Pd5Au4In [P4/mmm, tetragonal] | r²SCAN | Bader volume averaged over Pd sites 15.7 Å^3 | Bader volume averaged over Au sites 17.8 Å^3 | Bader volume averaged over In sites 14.8 Å^3
RbInMo2O8 [P-3m1] | r²SCAN | Bader volume averaged over Rb sites 26.2 Å^3 | Bader volume averaged over In sites 11.4 Å^3 | Bader volume averaged over Mo sites 11.6 Å^3 | Bader volume averaged over O sites 19.0 Å^3
C14H9Cu2N5S2 [P-1, triclinic] | r2SCAN+rVV10 | Bader volume averaged over Cu sites 13.7 Å^3 | Bader volume averaged over C sites 10.0 Å^3 | Bader volume averaged over N sites 15.2 Å^3 | Bader volume averaged over H sites 5.5 Å^3 | Bader volume averaged over S sites 23.9 Å^3
TaCoRhPd [Pmmm, orthorhombic] | r²SCAN | Bader volume averaged over Ta sites 12.7 Å^3 | Bader volume averaged over Co sites 11.7 Å^3 | Bader volume averaged over Rh sites 16.0 Å^3 | Bader volume averaged over Pd sites 15.7 Å^3
Ba2AgIn4Sn3 [P-4m2, tetragonal] | r²SCAN | Bader volume averaged over Ba sites 30.5 Å^3 | Bader volume averaged over Ag sites 27.9 Å^3 | Bader volume averaged over In sites 28.4 Å^3 | Bader volume averaged over Sn sites 33.8 Å^3
Ti5Pt2C3 [R-3m, rhombohedral] | r²SCAN | Bader volume averaged over Ti sites 8.6 Å^3 | Bader volume averaged over Pt sites 22.2 Å^3 | Bader volume averaged over C sites 12.5 Å^3
BaSr2Ge3S9 [P-1, triclinic] | r2SCAN+rVV10 | Bader volume averaged over Ba sites 28.1 Å^3 | Bader volume averaged over Sr sites 19.3 Å^3 | Bader volume averaged over Ge sites 12.8 Å^3 | Bader volume averaged over S sites 31.3 Å^3
AgSbS [Pnma, orthorhombic] | r2SCAN+rVV10 | Bader volume averaged over Ag sites 23.2 Å^3 | Bader volume averaged over Sb sites 30.4 Å^3 | Bader volume averaged over S sites 26.1 Å^3
Sc6MnSn2 [P-62m, hexagonal] | r²SCAN | Bader volume averaged over Sc sites 14.4 Å^3 | Bader volume averaged over Mn sites 38.9 Å^3 | Bader volume averaged over Sn sites 40.9 Å^3
Ba4Pt2CuZn [P-6m2] | r2SCAN+rVV10 | Bader volume averaged over Ba sites 46.4 Å^3 | Bader volume averaged over Pt sites 32.6 Å^3 | Bader volume averaged over Cu sites 20.1 Å^3 | Bader volume averaged over Zn sites 20.8 Å^3
alpha-ZrSb2 | r²SCAN | Bader volume averaged over Zr sites 15.7 Å^3 | Bader volume averaged over Sb sites 29.3 Å^3
Mn4Nb2O9 [P-3c1] | r2SCAN+U | Bader volume averaged over Mn sites 10.0 Å^3 | Bader volume averaged over Nb sites 9.3 Å^3 | Bader volume averaged over O sites 13.0 Å^3
YMgAgGa [F-43m, cubic] | r²SCAN | Bader volume averaged over Y sites 16.2 Å^3 | Bader volume averaged over Mg sites 6.8 Å^3 | Bader volume averaged over Ag sites 29.1 Å^3 | Bader volume averaged over Ga sites 30.1 Å^3
ZrNiRhPt [Pmmm, orthorhombic] | r²SCAN | Bader volume averaged over Zr sites 11.7 Å^3 | Bader volume averaged over Ni sites 12.2 Å^3 | Bader volume averaged over Rh sites 16.5 Å^3 | Bader volume averaged over Pt sites 19.0 Å^3
BaSrMgSe3 [Pnma, orthorhombic] | r2SCAN+rVV10 | Bader volume averaged over Ba sites 27.7 Å^3 | Bader volume averaged over Sr sites 20.1 Å^3 | Bader volume averaged over Mg sites 6.4 Å^3 | Bader volume averaged over Se sites 40.1 Å^3
C4H12Cu3Mo2N2O10 [P-1] | r2SCAN+U+rVV10 | Bader volume averaged over N sites 9.9 Å^3 | Bader volume averaged over H sites 4.5 Å^3 | Bader volume averaged over Cu sites 9.5 Å^3 | Bader volume averaged over Mo sites 10.3 Å^3 | Bader volume averaged over C sites 7.4 Å^3 | Bader volume averaged over O sites 14.0 Å^3
HfZrN2 [R-3m] | r²SCAN | Bader volume averaged over Hf sites 10.8 Å^3 | Bader volume averaged over Zr sites 11.8 Å^3 | Bader volume averaged over N sites 12.3 Å^3
Bi3S4Cl [C2/m, monoclinic] | r2SCAN+rVV10 | Bader volume averaged over Bi sites 21.7 Å^3 | Bader volume averaged over S sites 25.6 Å^3 | Bader volume averaged over Cl sites 28.7 Å^3
BaPuN2 [P63/mmc, hexagonal] | r²SCAN | Bader volume averaged over Ba sites 23.7 Å^3 | Bader volume averaged over Pu sites 17.4 Å^3 | Bader volume averaged over N sites 15.1 Å^3
YSc2Ag [Immm] | r²SCAN | Bader volume averaged over Y sites 19.7 Å^3 | Bader volume averaged over Sc sites 19.2 Å^3 | Bader volume averaged over Ag sites 35.1 Å^3
LiTlUBr6 [P-31c] | r2SCAN+U | Bader volume averaged over Li sites 4.1 Å^3 | Bader volume averaged over Tl sites 34.4 Å^3 | Bader volume averaged over U sites 20.3 Å^3 | Bader volume averaged over Br sites 41.9 Å^3
Rh2GeAs [Pmn21] | r²SCAN | Bader volume averaged over Rh sites 15.9 Å^3 | Bader volume averaged over Ge sites 13.9 Å^3 | Bader volume averaged over As sites 15.6 Å^3
La6GaTe5 [C2/m, monoclinic] | r2SCAN+rVV10 | Bader volume averaged over La sites 25.0 Å^3 | Bader volume averaged over Ga sites 38.1 Å^3 | Bader volume averaged over Te sites 42.9 Å^3
Cu2Zn3 [P-3m1, trigonal] | r²SCAN | Bader volume averaged over Cu sites 13.5 Å^3 | Bader volume averaged over Zn sites 14.5 Å^3
Y2Co2In3 [C2/m, monoclinic] | r²SCAN | Bader volume averaged over Y sites 17.1 Å^3 | Bader volume averaged over Co sites 19.4 Å^3 | Bader volume averaged over In sites 25.0 Å^3
SrCa3Pt [Cm, monoclinic] | r²SCAN | Bader volume averaged over Sr sites 31.4 Å^3 | Bader volume averaged over Ca sites 29.9 Å^3 | Bader volume averaged over Pt sites 54.8 Å^3
SrCaW2O8 [I-4m2, tetragonal] | r²SCAN | Bader volume averaged over Sr sites 16.0 Å^3 | Bader volume averaged over Ca sites 12.4 Å^3 | Bader volume averaged over W sites 11.5 Å^3 | Bader volume averaged over O sites 17.6 Å^3
TaICl3 [Immm, orthorhombic] | r2SCAN+rVV10 | Bader volume averaged over Ta sites 12.8 Å^3 | Bader volume averaged over I sites 39.9 Å^3 | Bader volume averaged over Cl sites 28.9 Å^3
spinel MnCr2S4 | r²SCAN | Bader volume averaged over Mn sites 14.0 Å^3 | Bader volume averaged over Cr sites 9.7 Å^3 | Bader volume averaged over S sites 23.9 Å^3
BaAuP [P213, cubic] | r2SCAN+rVV10 | Bader volume averaged over Ba sites 26.8 Å^3 | Bader volume averaged over Au sites 27.1 Å^3 | Bader volume averaged over P sites 22.6 Å^3
La4Ni2Au5 [P2/m, monoclinic] | r²SCAN | Bader volume averaged over La sites 21.8 Å^3 | Bader volume averaged over Ni sites 17.7 Å^3 | Bader volume averaged over Au sites 27.5 Å^3
V2CuGa [P4/mmm, tetragonal] | r²SCAN | Bader volume averaged over V sites 11.6 Å^3 | Bader volume averaged over Cu sites 14.6 Å^3 | Bader volume averaged over Ga sites 15.7 Å^3